DFT results

crystal, symmetry, functional, result
Ba3Cu2O5, Immm, HSE06, cutoff MFP giving half of the total lattice thermal conductivity at 300 K by the BTE with the HSE06 hybrid functional 22.3 nm; four-phonon scattering rate normalized to the total rate for heat-carrying phonons at 300 K (BTE at the HSE06 level) 5.1 %
C5A3 (C5A3), -, HSE06, cutoff MFP giving half of the total lattice thermal conductivity at 300 K by the BTE with the HSE06 hybrid functional 24.1 nm; four-phonon scattering rate normalized to the total rate for heat-carrying phonons at 300 K (BTE at the HSE06 level) 15.0 %
güggenite (Cu2MgO3), -, HSE06, "cutoff MFP giving half of the total lattice thermal conductivity at 300 K by the BTE with the HSE06 hybrid functional 95.2 nm; Γ_4ph/Γ_total of heat-carrying phonons (HSE06, 300 K) 6 %"
GdBiV2O8, "I-4m2, tetragonal", HSE06, cutoff MFP giving half of the total lattice thermal conductivity at 300 K by the BTE with the HSE06 hybrid functional 8.3 nm; four-phonon scattering rate normalized to the total rate for heat-carrying phonons at 300 K (BTE at the HSE06 level) 17.2 %
Y5Bi2O6F9, "Aem2, orthorhombic", HSE06, "cutoff MFP giving half of the total lattice thermal conductivity at 300 K by the BTE with the HSE06 hybrid functional 1.2 nm; mean lattice contribution to the thermal conductivity at 300 K with all elements monoisotopic (Boltzmann equation, HSE06) 1.30 W/m·K; four-phonon scattering rate normalized to the total rate for heat-carrying phonons at 300 K (BTE at the HSE06 level) 14.0 %"
InAl4N5, "Pna21, orthorhombic", HSE06, "cutoff MFP giving half of the total lattice thermal conductivity at 300 K by the BTE with the HSE06 hybrid functional 576.1 nm; mean lattice contribution to the thermal conductivity at 300 K with all elements monoisotopic (Boltzmann equation, HSE06) 64.86 W/m·K; four-phonon scattering rate normalized to the total rate for heat-carrying phonons at 300 K (BTE at the HSE06 level) 2.0 %"
SrCrF4, "I4/mcm, tetragonal", HSE06, cutoff MFP giving half of the total lattice thermal conductivity at 300 K by the BTE with the HSE06 hybrid functional 25.7 nm; four-phonon scattering rate normalized to the total rate for heat-carrying phonons at 300 K (BTE at the HSE06 level) 12.4 %
AgNi2TeO6, "P1, triclinic", HSE06, cutoff MFP giving half of the total lattice thermal conductivity at 300 K by the BTE with the HSE06 hybrid functional 40.7 nm; four-phonon scattering rate normalized to the total rate for heat-carrying phonons at 300 K (BTE at the HSE06 level) 9.4 %